{"compound": "CaMg2Te3", "space_group": "Immm, No. 71", "method": "evGW0@r²SCAN", "remark": "doubtful: differences from other cells or methods may come from unequal k-meshes, smearings or other settings", "calculated min. direct gap [eV]": 2.731}
{"compound": "Na3TeH", "space_group": "Pm-3m", "method": "DFT-LDA", "calculated min. direct gap [eV]": 2.716}